{"compound": "three-step thermal ALD of NbSi2 with NbCl5, SiCl4 and H2 pulses, in that order, on Si-terminated NbSi2(10-12)", "system": "doses: 10 Pa for 2 s then 100 Pa for 10 s then 100 Pa for 10 s, with 5 s purges", "method": "a mean-field microkinetic model on rev-vdW-DF2 (worse than guessing on published processes)", "remark": "this model missed its lab check; some by-products' volatility is assumed; saturation is unsure, as dense layers rebuild the surface; no growth of NbSi2, with solid Nb3Cl7 favoured; that may be false, as this functional puts deposition too far uphill", "net Nb growth per cycle (100 °C) [atoms/nm²]": -0.011, "net Si growth per cycle (100 °C) [atoms/nm²]": -0.022}